{"compound": "gaseous Se(SiMe3)2⁻", "system": "doublet, anion of: bis(trimethylsilyl)selenium", "method": "ωB97X-D3(BJ)", "remark": "the ion is at best metastable", "shortest Se–Si bond length (central atom to ligand) [Å]": 2.207, "maximum Se–Si distance (central atom to ligand) [Å]": 2.989, "θ_Si-Se-Si [deg]": 89}